Calculated properties

crystal; system; theory; remark; vertical ionization energy [eV]
gaseous SiO; name: silicon monoxide; r2SCAN-D4//ωB97X-D3(BJ); this method's mean absolute error is over its lab check's limit; 11.34